Computed values

SiCl3* on Rh(111) was studied in r²SCAN+rVV10//rev-vdW-DF2 (remark: the same calculation in rev-vdW-DF2 missed its lab check; the slab's lower magnetic state isn't used), where its formation energy (against HCl(g), SiH4(g) and H2(g)) equals -4.64 eV.
Within PBEsol on HSE06 geometries, a vacancy of Si in HfSiO4 (space group I41/amd) (charge 0, spin 1, about C1 symmetry, nucleus: Hf with 8 O at 2.01 to 2.39 Å, 3.32 Å from the atom with the most spin) (remark: a lower, rearranged state exists; the state is in doubt) is found to have a net spin on the atom (in its Voronoi cell) of 0.012 electrons.
Within ωB97X-D3(BJ), gaseous ZnCl2(thf)⁺ (doublet, cation of: dichloro(tetrahydrofuran)zinc) is found to have a Hirshfeld charge on the Zn atom of 0.62 e, a Hirshfeld charge on each Cl atom of -0.03 e, a Hirshfeld charge on the tetrahydrofuran ligand of 0.43 e, a Hirshfeld spin population on the Zn atom of 0.01, a Hirshfeld spin population on each Cl atom of 0.50 and a Hirshfeld spin population on the tetrahydrofuran ligand of 0.00.
Mo2OsB2 (space group Pnnm) (r2SCAN-relaxed structure, c < a < b) was studied in r²SCAN + spin-orbit coupling + Boltzmann transport with a constant relaxation time (remark: the same calculation in r2SCAN missed its lab check on Hall coefficients for a constant mean free path), where its ordinary weak-field Hall coefficient at 295 K (negative if electron-like) (field along a) equals -1.64 ×10⁻¹⁰ m³/C, its ordinary weak-field Hall coefficient at 295 K (negative if electron-like) (field along b) equals -0.514 ×10⁻¹⁰ m³/C, its ordinary weak-field Hall coefficient at 295 K (negative if electron-like) (field along c) equals 2.24 ×10⁻¹⁰ m³/C and its ordinary weak-field Hall coefficient at 295 K (negative if electron-like) (averaged over directions) equals 0.029 ×10⁻¹⁰ m³/C.
Se adatom (on S face) on free-standing Janus 2H-WSSe monolayer was studied in HSE06 (remark: not checked against measurements), where its formation energy when neutral (from solid Se) equals 1.37 eV.
Within a collision-limit estimate on ωB97M(2)//PBE0-D3(BJ), the gas-phase reaction PtCpMe3 → PtCpMe2 + Me (remark: not checked against measurements) is found to have a log10 of an upper bound on the high-pressure rate constant in s⁻¹ (200 °C) of -6.7, a log10 of an upper bound on the high-pressure rate constant in s⁻¹ (300 °C) of -2.3 and a log10 of an upper bound on the high-pressure rate constant in s⁻¹ (400 °C) of 0.8.
La-doped wurtzite Al0.75Sc0.25N with La on 8.33% of cation sites ((0001) film, -1% biaxial strain, one Al32Sc12La4N48 SQS, lowest-barrier unconstrained switching path found, 48 f.u.) was studied in r²SCAN+rVV10, where its volume per cation site (at the transition state) equals 23.95 Å³, its c/a ratio (at the transition state) equals 1.598 and its calculated band gap (at the transition state) equals 2.98 eV.
V_O containing one H in amorphous In_5Ga_1Zn_3O_x (averaged over sites) was studied in DD-PBE0 (remark: a learned potential made the glass; not checked against measurements; leaves out levels buried in the valence band, so may be too shallow; some of its traps are shallow in r2SCAN, and may ionise in a larger cell), where its filled Kohn-Sham defect level relative to the conduction band minimum (charge -1) equals -1.39 eV.
An O atom (bonded to 2 In and 2 Zn at 1.94 to 2.22 Å) in amorphous In-Ga-Zn oxide (In:Ga:Zn = 3:1:2) (defect-free, quenched sample 5) was studied in r2SCAN (remark: such values missed their lab check; a learned potential made the glass), where its quadrupole coupling C_Q of ¹⁷O equals 3.37 MHz and its field-gradient asymmetry η equals 0.70.
Within PBEsol, the interface between fcc Cu(111) and hcp Ru(0001) (stacking from bottom to top, 16:13 coincidence cell, strain ≤ 1.9%, close-packed rows rotated by 14° from one crystal to the next) (remark: the same calculation in r2SCAN missed its lab check; an idealized interface) is found to have a work of adhesion (between the lower Cu and the upper Ru) of 3.67 J/m².
Within scalar-relativistic LDA, a neutral Pd atom interacting with a neutral Tl atom in vacuum (lowest electronic state found, head-on collision, vs. center-of-mass energy) (remark: not checked against measurements; lacks spin-orbit coupling, which matters here) is found to have a distance of closest approach (at 1 eV) of 1.947 Å, a distance of closest approach (at 3 eV) of 1.875 Å, a distance of closest approach (at 10 eV) of 1.721 Å, a distance of closest approach (at 30 eV) of 1.520 Å, a distance of closest approach (at 100 eV) of 1.256 Å and a distance of closest approach (at 300 eV) of 1.003 Å.
Ta_i in Si2ON2 (space group Cmc21) was studied in DD-RSH-CAM (remark: a lower state may be missing; a charge may not be stable; the carriers may be the host's own; this method missed its lab check), where its lowest stable charge equals -5 e.
Within scalar-relativistic r²SCAN, an isolated pair of neutral Ca and As atoms (lowest electronic state found, spin-unrestricted) is found to have a net number of unpaired spins (1.1 Å apart) of 1, a net number of unpaired spins (1.2 Å apart) of 1, a net number of unpaired spins (1.3 Å apart) of 1, a net number of unpaired spins (1.4 Å apart) of 1, a net number of unpaired spins (1.5 Å apart) of 1 and a net number of unpaired spins (1.6 Å apart) of 1.
Within PBEsol, Al cluster with 3 atoms on Ti(0001) (most stable isomer lying flat on the surface) (remark: the program warned about an electronic state; the slab's magnetism may be an artefact) is found to have a shortest Al-Al distance within the cluster of 2.72 Å, a shortest distance to a surface Ti atom of 2.53 Å, a net Hirshfeld spin moment on the cluster of 0.0 μB and an adhesion energy against the free cluster frozen in this shape (positive if bound) of 8.73 eV.
Within r²SCAN on r²SCAN+rVV10 geometries, a surface O atom (bonded to H and Ta; donating an H bond to O; 1.2 Å below the surface's top heavy atom; one of 3 alike) of a-Ta2O5 with OH coverage of 4.7 nm⁻² (remark: one small patch, and a learned potential made the glass; the surface is metastable, as it has a lower form) is found to have a Bader charge of O (ground state) of -1.25 e, a Bader charge of O (with the core hole, counting its charge) of -0.93 e and a range of the initial-state O 1s shifts over the like atoms (highest less lowest) of 0.54 eV.
Within r2SCAN, S-segregated Cu(111)/wz-AlN(0001) coincidence interface, Al-terminated (substituting for Cu 1.3 Å from the interface plane, one solute atom per 0.72 nm², matched at 13:9 surface cells, rotated by 13.9°, AlN strained by -2.2% and -2.2%) (remark: not checked against measurements; an idealized interface, with no sites tried inside the AlN) is found to have a segregation energy from a substitutional site in bulk Cu (negative if bound) of -1.38 eV.
the gas-phase dissociation AlCl(OMe)⁻ → Al(OMe) + Cl⁻ was studied in ωB97M-V//ωB97X-D3(BJ) (remark: not checked against measurements), where its dissociation energy at 0 K equals 1.28 eV.
the reaction NH* → H* + N* on Si-terminated C54-TiSi2(111) was studied in optB88-vdW//rev-vdW-DF2 (remark: the same calculation in rev-vdW-DF2 missed its lab check), where its activation barrier from the adsorbed reactant equals 1.21 eV.
the decomposition of adsorbed SiClN(C(CH3)(NCH3))(CH3) to adsorbed SiN(C(CH3)(NCH3))(CH3) and an adsorbed chlorine atom on the silicon-terminated (111) surface of NiSi2 was studied in r²SCAN+rVV10//rev-vdW-DF2 (remark: not checked against measurements), where its reaction energy (each species adsorbed separately) equals -0.11 eV.
a free-standing (100) film of 6 cation layers cut from antipolar orthorhombic (Pbca) ZrO2 (indexed on a 10.1 × 5.3 × 5.1 Å cell, at -3% biaxial strain, bare) was studied in r²SCAN+rVV10 (remark: this method missed its lab check), where its change from the bulk in the spacing between cation layers 1 and 2 (counted from the surface, mean of both faces) equals 10.2 %, its change from the bulk in the spacing between cation layers 2 and 3 (counted from the surface, mean of both faces) equals 0.0 % and its change from the bulk in the spacing between cation layers 3 and 4 (counted from the surface, mean of both faces) equals 0.2 %.
the (31-40) 180° domain wall in wurtzite AlN (IDB*-type boundary kinked every 3½ cells, advancing by displacement of its kinks, biaxially strained by +1% in the plane normal to the polar axis) was studied in r²SCAN+rVV10 (remark: this method missed its lab check), where its expansion across the wall equals 4 pm.
Within r²SCAN+rVV10, the ligand transfer O* + SOCl2 → O-SOCl* + Cl*, which hands Cl to a top Ti atom (originally bonded to 5 O) on pristine (101) facet of anatase TiO2 (in-plane supercell area: 1.55 nm2) is found to have a length of the new Cl-Ti bond in the product of 2.24 Å and a length of the new S-O bond in the product of 1.54 Å.
SnO2 (space group P42/mnm) with 2.08% of the Sn atoms replaced by Ge (5.7×10²⁰ cm⁻³) (neutral dopants on a regular lattice, r2SCAN cell of the dopant-free crystal, SOC off) was studied in LAK on r²SCAN geometries (remark: not checked against measurements), where its band velocity relative to the undoped band's (corrected for the array's band folding, conduction band, at the level that one electron per dopant would reach) equals 1, its spectral weight kept by the unfolded band (conduction band, at the level that one electron per dopant would reach) equals 99 %, its share of the band on Ge (conduction band, at the level that one electron per dopant would reach) equals 1.4 % and its share of the band on the replaced atom before doping (conduction band, at the level that one electron per dopant would reach) equals 1.2 %.
Within r²SCAN+rVV10, the band of the rock of CH3 bonded to N (mixed with the rock of CH3 bonded to C; rock of CH2 bonded to C and N; the higher in wavenumber of 2 such; 3 modes per cell) at the reacting site after the step O-H* + Hf(NEtMe)4 → O-Hf(NEtMe)3* + HNEtMe on α-cristobalite SiO2(101) with 4.9 single silanols per nm² (1.6 nm² cell) (remark: such values missed their lab check in r2SCAN+rVV10; the product may have lower forms) is found to have a harmonic wavenumber of the band's lowest mode of 1219 cm-1 and a harmonic wavenumber of the band's highest mode of 1250 cm-1.